Ga1 Hf2 Zn2(100) (space group #127), 12.8 Å thick layer
functional: r2SCAN
workfunction: 3.74 eV

Hf2 Ru1 Si2(010) (space group #12), 4.0 Å thick layer
functional: r2SCAN
workfunction: 4.42 eV

F6 Pd1 Rb1(11-20) (space group #166), 7.7 Å thick layer
functional: PBEsol
workfunction: 8.68 eV

MnAl5 (space group P-62m), (10-10) surface, 8.1 Å film
functional: PBEsol
workfunction: 3.77 eV

TaPtCuZn (space group F-43m), (110) surface, 13.0 Å film
functional: r2SCAN+D3(BJ)-ATM+SOC
workfunction: 4.65 eV

Ge1 Nb1 Te4, neutral Te vacancy (V_Te) (next to 2 Nb and 3 Te) in a sheet, 36-atom simulation cell
functional: HISS
remark: doubtful: the cells may differ in a second way, such as a distortion that only some of them made, so their differences needn't come from the stated change
workfunction: 4.20 eV

Au2 Cu3 In1 Sn6(10-10) (space group #164), 3.7 Å thick layer
functional: PBEsol
workfunction: 4.43 eV

VMo (space group Pm-3m), (110) surface, 6.4 Å film
functional: LDA
workfunction: 4.60 eV

Co1 Cu2(001) (space group #10), 18.5 Å thick layer
functional: r2SCAN
workfunction: 4.90 eV

Au1 In6 Pd5(001) (space group #10), 20.9 Å thick layer
functional: HSE06
workfunction: 4.54 eV

In1 La3 Mg2(110) (space group #123), 5.5 Å thick layer
functional: r2SCAN+rVV10
workfunction: 3.51 eV

molybdenum disilicide(001) (space group #62), 16.7 Å thick layer
functional: LDA
workfunction: 4.02 eV
lab value: MoSi2 (I4/mmm): work function 4.5 eV

As1 Rh1 Zr1(010) (space group #62), 7.8 Å thick layer
functional: MS-B86bl
workfunction: 4.05 eV

Pt5 Rh1, (100)-oriented film, ~10 Å thick, outermost Pt replaced by Ni
functional: optB88-vdW
workfunction: 4.72 eV

L12 zirconium trialuminide(111), 9.4 Å thick layer
functional: PBEsol
workfunction: 4.45 eV
lab value: ZrAl3 (phase not stated): work function 3.31 eV (1400 K, approximate)

Al5 Ni2 Rh1 Ru2(110) (space group #99), 8.4 Å thick layer
functional: r2SCAN
workfunction: 4.81 eV

MgZr2As2 (space group P4/mbm), (100) surface, 14.6 Å film
functional: LDA
workfunction: 4.28 eV

Hf2Ta3 (space group C2/m), (001) surface, 11.6 Å film
functional: HSE06
workfunction: 3.34 eV

CuPd6AuSn4 (space group P-3m1), (10-10) surface, 11.7 Å film
functional: PBEsol
workfunction: 4.63 eV

ordered Hf0.5Ti0.5Ni(010) (space group #11), 9.9 Å thick layer
functional: r2SCAN+rVV10
workfunction: 4.23 eV

LuNiAl2 (space group Cmcm), (001) surface, 13.5 Å film
functional: v2-sregTM
workfunction: 4.10 eV

YScGa, (100) film, about 8 Å thick (on the ordered crystal's own axes), with In for the outermost Ga
functional: HSEsol
workfunction: 4.21 eV

Co1 Fe1 Zn1, (110)-oriented film, ~10 Å thick, outermost Co replaced by Rh
functional: r2SCAN
workfunction: 5.00 eV

V4W5 (space group C2/m), (010) surface, 4.3 Å film
functional: r2SCAN
workfunction: 4.73 eV

Al1 La1 Zn1(001) (space group #12), 10.9 Å thick layer
functional: r2SCAN+SOC
workfunction: 2.66 eV

La2 N2 Pt1(001) (space group #139), 12.6 Å thick layer
functional: optB88-vdW
remark: doubtful
workfunction: 2.63 eV

Nb2CSe2 (space group P-3m1), sheet, 2 layers
functional: vdW-DF-C09
workfunction: 5.31 eV

Ba2Pt, (11-20) film, about 9 Å thick, with Co for the outermost Pt
functional: HSE06
workfunction: 2.14 eV

GdAl, (110) film, about 8 Å thick
functional: r2SCAN
workfunction: 3.58 eV

In1 Sc2 Zr1, (100)-oriented film, ~13 Å thick ({110} of the parent tetragonal lattice), outermost Sc replaced by Ti
functional: r2SCAN
workfunction: 3.71 eV

In2 Ir1, (110)-oriented film, ~9 Å thick, outermost In replaced by Sn
functional: r2SCAN
workfunction: 4.54 eV

ScPt, (110) film, about 14 Å thick, with Ni for the outermost Pt
functional: GAM
workfunction: 3.28 eV